DFT results

Ba3 S2 Se4 Sr3 [C2] by LAK (remark: doubtful: it includes the strain energy of another functional's geometry) → enthalpy of formation -2.34 eV/atom
ordered PdSe₁.₇₅S₀.₂₅ [P3m1] by rVV10 → enthalpy of formation -0.27 eV/atom
Al1 As2 Bi1 In2 [Cm] by PBEsol → enthalpy of formation -0.13 eV/atom
Hg3Cd3S5Se [P3m1] by r2SCAN → enthalpy of formation -0.52 eV/atom
Hf1 Mg1 O6 Sc2 [R3] by LDA → enthalpy of formation -3.76 eV/atom
Br2 Ca1 Cd1 [R3̄m] by PET-OMat-S (machine-learned potential) (remark: doubtful: it relaxed to a cell whose proportions differ from the given one's by over 8%) → enthalpy of formation -1.51 eV/atom
Mg5 Si1 [P6̄2m] by PET-MAD-S 1.6 (machine-learned potential) → enthalpy of formation 0.08 eV/atom
V4Ru6ZnIn [I4/mmm] by r2SCAN → enthalpy of formation -0.34 eV/atom
MgZnSc4O8 [R3m] by SCAN+rVV10 (remark: doubtful: it includes the strain energy of another functional's geometry) → enthalpy of formation -3.47 eV/atom
Li2AuCl [Fm-3m] by rSCAN → enthalpy of formation -0.86 eV/atom
Bi2 O2 Sr2 Te3 [C2/m] by HSE06 → enthalpy of formation -1.43 eV/atom
lithium zinc arsenide [P4/nmm] by LDA → enthalpy of formation -0.46 eV/atom
As1 In6 N2 P1 Sb2 [Cm] by PBEsol → enthalpy of formation 0.16 eV/atom
NaSbSe2 [R3m] by r2SCAN → enthalpy of formation -0.70 eV/atom
Au2 Cd1 Ge1 Te4 [I4̄] by SevenNet-l3i5 (machine-learned potential) → enthalpy of formation -0.17 eV/atom
Al1 Ga1 Ni1 Zn1 [P4mm] by MS0 → enthalpy of formation -0.21 eV/atom
In1 Mg1 Sc2 [Fm3̄m] by r2SCAN → enthalpy of formation -0.37 eV/atom
Ag1 Rh1 Te2 [R3̄m] by AM05 → enthalpy of formation -0.04 eV/atom
Ge2 Hf1 Sn1 [P3m1] by AM05 (remark: doubtful: it includes the strain energy of another functional's geometry) → enthalpy of formation 0.28 eV/atom
Al3 As1 N2 [P3m1] by BEEF-vdW → enthalpy of formation -0.69 eV/atom
molybdenum disilicide [P4/mmm] by PBEsol → enthalpy of formation 0.11 eV/atom [experiment: MoSi2 (I4/mmm): formation enthalpy -31.48 kcal/mol (298 K)]
Au4 V1 [I4/m] by r2SCAN (remark: not the ground state) → enthalpy of formation -0.07 eV/atom
Ge1 Mg1 Pb3 Te5 [R3m] by HSE06 → enthalpy of formation -0.46 eV/atom
Pb2Hg2S3Se [R-3m] by AM05 (remark: doubtful: it includes the strain energy of another functional's geometry) → enthalpy of formation -0.23 eV/atom